Ti3Ni2Al in Fd-3m; DFT (PBEsol); ΔEf: -0.43 eV/atom
Li3NiIr5Zn in Cm, monoclinic; DFT (r2SCAN); ΔEf: -0.20 eV/atom
Al2GeSe in I-42d, tetragonal; r2SCAN+rVV10; ΔEf: -0.42 eV/atom
mullite-type BiMn2O5; r2SCAN+U; ΔEf: -1.81 eV/atom
HfTi5GaSbH2 in P4/mmm; DFT (r2SCAN); ΔEf: -0.44 eV/atom
Ga2Cr3O12 in R-3, rhombohedral; DFT (r2SCAN); ΔEf: -1.83 eV/atom
Cu2In3Sn in Fmm2, orthorhombic; DFT (PBEsol); ΔEf: -0.02 eV/atom
Y2FeCo3Si4 in C222, orthorhombic; DFT (r2SCAN); ΔEf: -0.71 eV/atom
AuZn2 in P-62m, hexagonal; DFT (r2SCAN); ΔEf: -0.17 eV/atom
NiCr4Te4 in P-43m, cubic; DFT (r2SCAN); ΔEf: -0.26 eV/atom
KMo3Se3 in P63/m, hexagonal; DFT (r2SCAN); ΔEf: -0.84 eV/atom
Ta4Be2C5 in P-3m1, trigonal; DFT (r2SCAN); ΔEf: -0.56 eV/atom
ScZnSb in P4/nmm, tetragonal; r2SCAN+rVV10; ΔEf: -0.50 eV/atom
Cs2Zn3Se4 in Ibam, orthorhombic; hybrid DFT (HSE06); ΔEf: -1.07 eV/atom
BaAlSi in P4/nmm, tetragonal, non-spin-polarized; rev-vdW-DF2; ΔEf: -0.36 eV/atom
Ti4FeSb2 in I4/mcm, tetragonal; DFT (r2SCAN); ΔEf: -0.46 eV/atom